Computed values

potassium sodium cadmium fluoride K₂NaCdF₆ [I4/m]; r²SCAN+SOC (remark: doubtful: the average over energy may be far from the value at the Fermi level itself, and can even change the other way); density of states within about 0.2 eV of the Fermi level: 0.918 states/eV per atom
yttrium iridium silicide Y₂IrSi [Amm2], (0 1 0)-oriented surface, 8.3 Å slab; optB88-vdW; density of states within about 0.2 eV of the Fermi level: 0.777 states/eV per atom
MgNi4Ga3 [R-3m], (10-10) surface, 4.7 Å film; HSE06 hybrid DFT (remark: doubtful: the cells may differ in a second way, such as a distortion that only some of them made, so their differences needn't come from the stated change); density of states within about 0.2 eV of the Fermi level: 0.383 states/eV per atom
intermetallic La₃Ni₄Ga₂ [C2/m], (0 1 0)-oriented surface, 6.3 Å slab; HSE06 hybrid DFT; density of states within about 0.2 eV of the Fermi level: 0.562 states/eV per atom
Co2Cu5 [R-3m]; DFT-LDA; density of states within about 0.2 eV of the Fermi level: 0.515 states/eV per atom; spin polarisation near the Fermi level: -37.18 %; largest spin moment on one atom: 1.545 μB
GaAlAs2 [P-3m1], (11-20) surface, 11.2 Å film; DFT-LDA; density of states within about 0.2 eV of the Fermi level: 0.287 states/eV per atom
SmB₂C₂ [P4/mbm]; HISS; density of states within about 0.2 eV of the Fermi level: 0.389 states/eV per atom; spin polarisation near the Fermi level: 83.47 %; largest spin moment on one atom: 5.423 μB
intermetallic Au₃Sn₄ [C2/m], (1 0 0)-oriented surface, 7.5 Å slab; HSE06 hybrid DFT; density of states within about 0.2 eV of the Fermi level: 0.435 states/eV per atom
SrRh2Sn2 [P4/nmm]; optB88-vdW; density of states within about 0.2 eV of the Fermi level: 0.579 states/eV per atom
copper phosphide Cu₂P [P4/nmm], (1 0 0)-oriented surface, 10.9 Å slab; DFT (PBEsol); density of states within about 0.2 eV of the Fermi level: 0.364 states/eV per atom
MnPSe₄ [C2/m], 2D slab, 1-layer; GAM; density of states within about 0.2 eV of the Fermi level: 0.367 states/eV per atom; spin polarisation near the Fermi level: 8.20 %; largest spin moment on one atom: 3.249 μB
yttrium niobium boride YNb₂B₆ [P6/mmm], (10-10)-oriented surface, 9.4 Å slab; HSE06 hybrid DFT; density of states within about 0.2 eV of the Fermi level: 0.267 states/eV per atom